First-principles data

ordered In0.5Al0.5Sb (R3m), -1% (0001) biaxial strain by rev-vdW-DF2 -> minimum optical phonon frequency ω_min at the Γ point (imaginary modes negative) 37.83 cm^-1
MoCrPt6 (P4/mmm) by SevenNet-l3i5 (machine-learned potential) -> minimum optical phonon frequency ω_min at the Γ point (imaginary modes negative) 69.37 cm^-1
Fe4Pt3Pd2 (C2/m) by SevenNet-0 (machine-learned potential) -> minimum optical phonon frequency ω_min at the Γ point (imaginary modes negative) 54.98 cm^-1
KNaZnCdBiSb (P3m1) by PET-OMAD-S (machine-learned potential) -> minimum optical phonon frequency ω_min at the Γ point (imaginary modes negative) 28.61 cm^-1